According to ωB97M-V/SMD//B3LYP-D4, the transition state in the aqueous cleavage of the Hf-O bond of Hf(OH)3-OZr(OH)3 (a cluster model of doped or mixed HfO2) by water (3 further explicit waters, in pure water, hydrolysis; at this point: Hf-O breaks) has a WBI(Hf–O_leaving) of 0.09.
At the ωB97M-V/SMD//B3LYP-D4 level, TS2 for cleavage of the Hf–O bond of the HfO2 model cluster HfF3-OHf(OH)3 by H3PO4 in water (3 further explicit waters, etchant at 1 mol/L, a path on which the metal first binds the new group; at this point: H transfer) shows a WBI(Hf–O_leaving) of 0.55, a net atomic charge of the hafnium centre from intrinsic atomic orbitals of 1.84 e and an IAO charge on the leaving O of -0.84 e.
According to ωB97M-V/SMD//B3LYP-D4, the first transition state in the aqueous cleavage of the Hf-O bond of Hf(OH)3-OSi(OH)3 (a cluster model of a silicate of Hf) by H3PO4 (3 further explicit waters, etchant at 1 mol/L, a path on which the metal first binds the new group; at this point: Hf-O forms) has a Hf-O Wiberg bond order (forming bond) of 0.10.
According to ωB97M-V/SMD//B3LYP-D4, the second intermediate in the aqueous cleavage of the Hf-O bond of Hf(OSiH3)2(OH)-OSiH3 (a cluster model of a silicate of Hf) by HCl (3 further explicit waters, etchant at 1 mol/L, its parts already together, a path on which the metal first binds the new group; at this point: with the bond whole and a new group other than water on the metal) has a WBI(Hf–O_leaving) of 0.32, a net atomic charge of the hafnium centre from intrinsic atomic orbitals of 1.62 e, an IAO charge on the leaving O of -0.84 e and a WBI of the newly formed Hf–Cl bond of 0.60.